Relaxed structures from a DFT study of a recoiling O atom in InGaZnO4; layered, Ga/Zn-ordered structure, axes b < a < c, bonded to 2 Ga and 2 Zn, 182-atom cell at 0 K, 52° from pointing at a bonded neighbour, on a line that passes 1.1 Å from the In atom 4.6 Å ahead

They can include metastable forms, forms that only their symmetry keeps from distorting, and reference structures, such as a clean host or a free molecule. Many lattices were held, and may come from another functional. Learned potentials proposed many of the starting structures, and made any amorphous part.

A supercell after a recoil (26 Ga, 26 In, 104 O and 26 Zn atoms), relaxed in r2SCAN:
182
Lattice="-9.5233 -3.3002 -8.601 7.7656 -6.6004 -8.5974 3.7603 -9.9006 8.5998" pbc="T T T"
Zn -0.79 -9.887 -15.916
O -3.713 -8.235 -14.049
O -0.811 -9.915 -13.935
In -2.738 -9.906 -13.001
In 0.165 -8.226 -12.991
In 0.14 -14.836 -12.849
In 0.143 -11.526 -12.847
O 1.091 -9.843 -11.861
O -1.789 -8.243 -11.938
O -4.588 -6.572 -11.872
O 1.113 -13.18 -11.847
O -1.8 -11.494 -11.734
O 3.982 -8.232 -11.733
Ga -1.807 -8.251 -10.103
Zn 1.063 -16.476 -9.879
Zn 1.062 -13.164 -9.856
Zn 1.039 -9.829 -9.858
Zn -4.66 -6.605 -9.888
Zn 1.052 -6.636 -9.882
Ga -1.795 -11.507 -9.784
Ga 3.951 -8.215 -9.787
Ga 3.937 -11.512 -9.747
Ga -7.522 -4.926 -9.734
O 3.032 -13.171 -9.569
O 3.012 -9.858 -9.578
O -2.692 -6.706 -9.615
O 3.019 -6.577 -9.633
O 0.045 -14.824 -9.493
O 0.057 -11.502 -9.499
O -2.661 -9.802 -9.522
O -0.081 -8.231 -9.479
O 5.813 -8.236 -9.494
O -5.655 -4.956 -9.48
O -5.652 -8.238 -9.429
O -1.934 -5 -7.845
O -7.511 -4.956 -7.654
O -1.814 -14.831 -7.646
O 3.98 -14.81 -7.643
O 0.967 -13.152 -7.552
O -1.799 -11.473 -7.635
O 3.965 -11.501 -7.63
O 6.763 -9.88 -7.555
O 3.961 -8.197 -7.647
O 0.927 -6.599 -7.607
Ga -0.016 -4.947 -7.621
O 0.961 -16.473 -7.537
O -4.689 -9.87 -7.495
O 0.926 -9.807 -7.526
O -4.696 -6.594 -7.501
O 6.739 -6.583 -7.539
Ga 0.048 -14.811 -7.363
Ga 5.819 -8.234 -7.363
Zn 2.951 -16.47 -7.307
Zn 2.945 -13.168 -7.251
Zn -2.795 -13.148 -7.262
Ga 0.061 -11.487 -7.339
Ga 5.827 -11.516 -7.331
Zn 2.915 -9.836 -7.269
Zn -2.67 -9.695 -7.28
Ga -5.638 -8.232 -7.332
Ga -0.136 -8.193 -7.28
Zn -2.678 -6.766 -7.257
Ga -5.641 -4.954 -7.336
Zn 2.882 -6.582 -7.195
O -0.544 -4.896 -5.803
O 0.069 -14.789 -5.424
O 5.838 -14.831 -5.394
O 0.072 -11.513 -5.397
O 5.838 -11.528 -5.393
O 5.84 -8.269 -5.418
O -5.709 -8.235 -5.388
O -5.699 -4.927 -5.39
O 2.937 -16.453 -5.329
O -2.831 -13.154 -5.273
O 2.92 -13.18 -5.271
O 2.934 -9.872 -5.278
O 8.687 -9.879 -5.252
O -2.805 -9.832 -5.282
O 0.09 -8.184 -5.318
O -2.853 -6.603 -5.259
O 0.789 -4.923 -5.264
O -2.882 -3.281 -5.256
O 2.975 -6.618 -5.218
In 1.008 -16.463 -4.401
In -1.826 -14.799 -4.262
In 3.902 -14.833 -4.268
In 1.023 -13.16 -4.263
In 6.782 -13.182 -4.262
In -1.856 -11.503 -4.271
In 3.904 -11.527 -4.277
In -4.728 -9.868 -4.282
In 1.031 -9.875 -4.279
In -4.763 -6.587 -4.281
In 3.932 -4.928 -4.261
In -4.766 -3.267 -4.252
In 6.793 -16.476 -4.248
In 6.794 -9.886 -4.242
In -1.843 -8.205 -4.212
In 3.944 -8.247 -4.247
In -1.964 -4.927 -4.165
In 1.113 -6.641 -4.062
In 1.115 -3.209 -4.067
O 4.86 -16.506 -3.277
O -0.878 -13.155 -3.263
O 4.874 -13.182 -3.269
O -6.638 -9.886 -3.259
O 4.954 -6.581 -3.256
O -0.869 -3.304 -3.264
O 1.937 -14.865 -3.178
O 1.979 -11.514 -3.156
O -0.865 -9.87 -3.241
O 4.898 -9.894 -3.246
O -0.864 -6.524 -3.236
O 7.739 -14.828 -3.139
O -3.788 -11.509 -3.138
O 7.732 -11.531 -3.132
O 2.039 -8.288 -3.066
O -3.8 -8.223 -3.127
O -3.855 -4.928 -3.104
O 2.104 -4.931 -3.027
Ga 1.885 -14.86 -1.256
Zn -0.931 -13.175 -1.269
Zn 4.827 -13.153 -1.283
Zn -0.917 -9.858 -1.256
Zn 4.835 -9.885 -1.25
Zn 4.879 -6.563 -1.28
Zn -0.92 -3.284 -1.265
Ga 7.698 -14.827 -1.186
Ga -3.792 -11.517 -1.196
Ga 1.96 -11.531 -1.212
Ga 7.708 -11.527 -1.187
Ga -3.813 -8.215 -1.19
Zn -0.922 -6.562 -1.239
O 1.038 -13.161 -1.074
Ga 2.005 -8.24 -1.121
Ga 2.006 -4.932 -1.116
O 3.779 -14.838 -1
O -4.71 -13.172 -0.964
O 6.797 -13.174 -1.019
O -4.725 -9.875 -0.978
O 6.816 -9.857 -0.989
O 1.064 -6.59 -0.99
O 1.06 -3.276 -1.022
O 9.563 -14.834 -0.887
O -1.94 -11.52 -0.895
O 3.803 -11.514 -0.903
O 1.063 -9.884 -0.947
O -1.951 -8.214 -0.906
O 3.873 -8.204 -0.856
O -1.965 -4.919 -0.903
O 7.683 -14.839 0.95
O 4.723 -13.206 0.988
O 1.977 -11.573 0.994
O -3.771 -11.521 0.974
O -1.003 -9.863 1.044
O 2.017 -8.222 0.977
O 2.002 -4.925 0.967
O -1.008 -13.179 1.052
O 4.746 -9.902 1.084
O -1.011 -6.567 1.051
Ga 9.553 -14.834 1.21
Ga -1.911 -11.522 1.247
Ga 3.829 -11.559 1.297
Zn 0.979 -9.889 1.339
Ga -1.934 -8.222 1.259
Ga 3.89 -8.211 1.277
Zn 0.965 -13.229 1.351
Zn 6.679 -13.182 1.396
Zn 0.968 -6.579 1.353
Zn 0.963 -3.282 1.373
O 3.871 -11.555 3.244
O -1.906 -11.515 3.187
O 3.841 -8.22 3.216
O 0.931 -9.881 3.326
O 0.921 -6.579 3.332
O 6.732 -13.132 3.373
In 1.912 -11.546 4.31
In 4.792 -9.862 4.327
In 1.904 -8.234 4.336
O 2.887 -9.892 5.339
O 5.787 -11.458 5.521
Zn 2.829 -9.888 7.32
